First-principles data

amorphous GeS2, reaction Ge-S + HBr → Ge-Br + H-S of one molecule with one Ge-S bond, at one 2.35 Å bond picked for a low transition state, with the attacked Ge bonded to 2 S, and the leaving S to 2 Ge at an angle of 83° to the bond, with the molecule beside it, before it reacts by r2SCAN+rVV10 (remark: a learned potential made the glass) => distance between the attacked Ge and the leaving S 2.36 Å, d(Ge–Br) between the attacked atom and the Br from the molecule 2.80 Å, distance between the Br of the molecule and the transferred H 1.49 Å, r(leaving S···transferred H) 3.06 Å